- ordered Sr₀.₅Ca₀.₅MgAg₂ (space group Pmm2, No. 25): HSE06 (remark: doubtful: it includes the strain energy of another functional's geometry) energy of mixing from SrCaAg6 and SrCaMg6 in the Pmm2 structure -97.21 meV/atom